With DFT-r2SCAN, we obtain for SrMnRhO6 (P312) (at 300 K) a κ-weighted median phonon group velocity for transport along the most conductive direction of 2.2 km/s and a median phonon scattering time for heat-carrying modes in the direction of best heat conduction of 6.2 ps.
With HSE06 with spin–orbit coupling, we obtain for holes in cubic sodium sulfide a Seebeck coefficient S at T = 600 K and doping concentration 1e+18 cm⁻³ of 864 μV K⁻¹, a Seebeck coefficient S at T = 600 K and doping concentration 1e+19 cm⁻³ of 666 μV K⁻¹, a Seebeck coefficient S at T = 600 K and doping concentration 1e+20 cm⁻³ of 468 μV K⁻¹ and a Seebeck coefficient S at T = 600 K and doping concentration 1e+21 cm⁻³ of 274 μV K⁻¹.